formula  symmetry  measured  method  energy of formation [eV/atom]
Sc3Pd2Ag  P4/mmm  -  r2SCAN meta-GGA  -0.7
LaN  Pmmn  LaN (Fm-3m): formation enthalpy -301.7 kJ/mol (298 K)  r2SCAN meta-GGA  -1.5
La4Co3In16  P4/mmm  -  r2SCAN meta-GGA  -0.4
Y₂InSbO₇  Imma  -  r2SCAN meta-GGA  -2.8
ScCo6Si6  P6/mmm  -  r2SCAN meta-GGA  -0.5
La2IrPdP2O2  P-4m2  -  r2SCAN meta-GGA  -2.1
Ag₄Mo₂O₉  P1̄  -  r2SCAN meta-GGA  -1.2
KCd2RhF8  P2/m  -  r2SCAN meta-GGA  -2.3
Rb₂Ag₂ThSe₄  C2/m  -  r2SCAN+rVV10  -1.3
Ca₈MgPd₂  C2/m  -  r2SCAN meta-GGA  -0.3
AgRhF5  C2/c  -  r2SCAN meta-GGA  -1.6
Ba2OTe  Cmcm  -  r2SCAN+rVV10  -2.4
HgCd(SeCN)4  I-4  -  r2SCAN meta-GGA  0.2
SrZrTeO₆  P312  -  r2SCAN meta-GGA  -2.5
CsTe₂O₆  Fd3̄m  -  r2SCAN meta-GGA  -1.3
LaAcO₂Se  I4mm  -  r2SCAN meta-GGA  -3.4
Sc4OsCu2Ga  R-3m  -  r2SCAN meta-GGA  -0.5
LaGaPo2  R-3m  -  r2SCAN+rVV10  -0.9
CsKBaCdBi₂  Pmc2₁  -  r2SCAN+rVV10  -0.7
Rb₃SiPo₃  C2/m  -  r2SCAN+rVV10  -0.8
RbSrCeCl₆  P3̄1c  -  r2SCAN+U  -2.6
C₆H₁₀  P1̄  -  r2SCAN+rVV10  -0.1
Mn₂FeAs₂  Ibam  -  r2SCAN meta-GGA  -0.3
Ba₃Mg₃Al₈  Immm  -  r2SCAN meta-GGA  -0.2
Ba₂CaPd₄In₃  P4̄m2  -  r2SCAN meta-GGA  -0.7
Hf₂RhAs  P2₁/m  -  r2SCAN meta-GGA  -1.0
Sr₂IrSn₆  Amm2  -  r2SCAN meta-GGA  -0.4
Cs3NaPu2O9  P-3m1  -  r2SCAN meta-GGA  -2.3
RbTl₂TiCl₆  P1̄  -  r2SCAN+U+rVV10  -1.7
Fr₅ClF₄  C2/m  -  r2SCAN+rVV10  -2.7
Sc₄IrAl  F4̄3m  -  r2SCAN meta-GGA  -0.6
Cs₇TaAs₄  Pmn2₁  -  r2SCAN+rVV10  -0.6